First-principles data

tetragonal Fe1 O2 Sr1 (space group P4/mmm, tetragonal), spin-paired calculation
functional: WC
density of states within about 0.4 eV of the Fermi level: 1.066 states/eV per atom
energy relative to the ferromagnetic start: 759.4 meV per Fe atom

CdZnSnGeO6 (space group R3)
functional: HSE06@PBE
computed band gap: 3.2 eV

rhombohedral Bi1 O6 Ru1 Ti2 (space group R3, rhombohedral)
functional: PET-OMat-S (machine-learned potential)
bulk modulus: 161 GPa

tetragonal Li1 P1 Pb1 (space group P42/mmc, tetragonal)
functional: DFT-PBEsol
elastic constant C33: 49.22 GPa
elastic constant C44: 4.32 GPa

Sc2GaAl3N6 (space group P3m1)
functional: PET-OMAD-S+D3(BJ) (machine-learned potential)
elastic constant C44: 142.2 GPa
Poisson's ratio (Hill average): 0.211
longitudinal speed of sound in a polycrystal: 9.665 km/s
transverse speed of sound in a polycrystal: 5.848 km/s
elastic Debye temperature: 917.5 K

orthorhombic O6 Si2 Ti1 (space group C222, orthorhombic), biaxial ε∥ = +1%, (001) plane
functional: DFT (LDA)
volume: 15 Å³/atom

cubic Mg1 Sc2 Tl1 (space group Fm-3m, cubic)
functional: DFT-PBE
density of states within about 0.2 eV of the Fermi level: 1.017 states/eV per atom
mean Fermi velocity: 2.027 10⁵ m/s

GaTe, sheet, +2% biaxial strain in its plane
functional: DFT (LDA)
ionization energy: 5.4 eV

orthorhombic Al1 B3 N4 (space group Imm2, orthorhombic)
functional: PBE+D4
remark: doubtful: it includes the strain energy of another functional's geometry
formation energy: -0.9 eV/atom

rhombohedral Bi1 Li1 O6 Ti2 (space group R3, rhombohedral)
functional: DFT-HSE06
computed band gap: 4.0 eV

tetragonal Hf1 Mo3 N4 (space group P4/mmm, tetragonal)
functional: MACE-MPA-0 (machine-learned potential)
lowest optical phonon at the zone centre (negative if imaginary): -179.9 cm⁻¹

NaTa3O8 (space group Pmmn), -1.2% uniaxial strain along [010]
functional: DFT-PBEsol
mean electron effective mass: 1.05 m_e